V5Ga in P2/m was studied in r2SCAN+D3(BJ), where its density of states within about 0.4 eV of the Fermi energy equals 0.965 states/eV per atom.